DFT results

At the r2SCAN level, Ni2Ge (P63/mmc) shows an electronic density of states near the Fermi level (within about 0.2 eV) of 0.601 states/eV per atom.

At the r2SCAN level, tantalum digermanide (TaGe2) (I4/mmm, #139) (P = 9 GPa) shows an electronic density of states near the Fermi level (within about 0.2 eV) of 0.432 states/eV per atom.

At the r2SCAN level, the Th-Ru-Sn compound ThRu2Sn2 (I4/mmm, #139) (cell parameters taken from ThRu2Ge2) shows an electronic density of states near the Fermi level (within about 0.2 eV) of 0.406 states/eV per atom.

According to PBE, RhCuAl4 (P4/mmm) has an electronic density of states near the Fermi level (within about 0.2 eV) of 0.472 states/eV per atom.